ordered Li2Si0.5Ge0.5O3 (space group No. 8) by MACE-MPA-0 (machine-learned potential) => heat of formation -2.4 eV per atom
Hg2Al3InSe8 (space group C2) by PBEsol => heat of formation -0.6 eV per atom
lead aluminate (space group No. 40) by r2SCAN => heat of formation -2.7 eV per atom
ordered HgS0.125Se0.125Te0.75 (space group No. 25) by MACE-MPA-0+D3(BJ) (machine-learned potential) => heat of formation -0.1 eV per atom
ilmenite-type ZnSnO3 (space group R-3) by PBE => heat of formation -1.5 eV per atom
Sn2HfSiO8 (space group No. 5) by PBE => heat of formation -2.2 eV per atom
Co2Si-type dinickel germanide by PBE => heat of formation -0.3 eV per atom; vs measured: formation enthalpy = -26.3 kcal/mol (298 K)
SnTiS2Se2 (space group No. 10), two-dimensional crystal, 1L by PBE+D3(BJ) => heat of formation -0.7 eV per atom
CoPtSi4 (space group R-3m) by r2SCAN (remark: doubtful: it includes the strain energy of another functional's geometry) => heat of formation -0.4 eV per atom
SnRbCsI4Br2 (space group No. 119) by PET-OMAD-S (machine-learned potential) => heat of formation -1.1 eV per atom
ordered Ta0.25Nb0.75S2 (space group No. 65) by r2SCAN => heat of formation -1.1 eV per atom
α-Si3N4 (space group P31c) by PW91 (remark: doubtful: it includes the strain energy of another functional's geometry) => heat of formation -1.2 eV per atom; vs measured: formation enthalpy = -850.9 kJ/mol (α)
MgCd3O4 (space group P-43m) by MACE-MPA-0+D3(BJ) (machine-learned potential) => heat of formation -1.6 eV per atom
Sc5YN6 (space group No. 65) by PBEsol => heat of formation -2.0 eV per atom
V2InMnO8 (space group No. 12) by PBE (remark: doubtful: it includes the strain energy of another functional's geometry) => heat of formation -2.0 eV per atom
cubic boron arsenide (space group No. 216) by PET-OMAD-S (machine-learned potential) => heat of formation 0.0 eV per atom